Computed values

monoclinic HfO2 (space group P21/c), Ti on Hf's site, net spin 1 μB at charge +1 and 0 μB at charge 0 / HSE / total mass-weighted distortion ΔQ (+1/0): 2.89 amu^½ Å / maximum displacement of any atom between the q = +1 and q = 0 geometries: 0.22 Å